Computed values

* CrI2·2H2O in C2/m: r2SCAN+U+rVV10 nearest neighbours (O–H) 0.98 Å, nearest neighbours (Cr–O) 2.02 Å, nearest neighbours (H–I) 2.53 Å